KNbOI4 (C2) by optB86b-vdW -> formation enthalpy -1.2 eV/atom